A sheet of Po3Bi2 [R-3m] (2 layers) was studied in TASK, where its CBM depth below vacuum equals 4.01 eV.